Computed values

We ran GGA-PBEsol on Ru segregant at the Σ11 (113)[1-10] STGB in fcc Cu (solute concentration at the boundary of 1 atom/0.85 nm²) (remark: the same calculation in r2SCAN missed its lab check) and found that its energy change on moving the solute from a substitutional site in bulk Cu to the most stable segregation site is -0.01 eV.